At the HISS level, a Si dangling bond (backed by two Si and one O) with added F near the interface of HfSiO4 on Si(001) (0.6 Å into the Si from interface 2, the lower (001) face of Si against HfSiO4) (remark: one site in one model; the site was built around H, so may be tight; a lower structure may be missing; not checked against measurements) shows an energy gain on capture of a free F atom (positive if bound) without change of the charge state 0 of 6.11 eV, an energy gained on binding a free fluorine atom when the Fermi level lies at the valence band maximum of silicon of 5.63 eV, an E_b vs. free F atom (E_F at Si midgap, positive if bound) of 6.11 eV and a fluorine binding energy referenced to the free atom for a Fermi level at the silicon conduction band edge (positive when bound) of 6.11 eV.
At the HSE06 level, an O vacancy plus F close to the interface between Al2O3 and the (0001) face of GaN (interface 1 between GaN (Ga face, (0001)) and amorphous Al2O3, 1.1 Å into the Al2O3) (remark: one site in one model; includes a wider rearrangement of the stack; not checked against measurements) shows an energy gain on capture of a free F atom (positive if bound) without change of the charge state +1 of 6.39 eV and an energy gain on capture of a neutral F atom from vacuum (Fermi level at the GaN conduction-band minimum, positive if exothermic) of 5.54 eV.